DFT results

The band of the antisymmetric deformation of SiH3 bonded to Ge (2 modes per cell) at the reacting site after the step SiH4(g) → SiH3* + H* (at the two atoms of one dimer (bare Ge and bare Ge)) on H/Si(001)-(2×1) (fully covered apart from the reacting sites) (A_cell = 2.4 nm²) was studied in rev-vdW-DF2 (remark: not checked against measurements; the product may have lower forms), where its IR band intensity per simulation cell (electric field along the surface normal) equals 2.4 km/mol.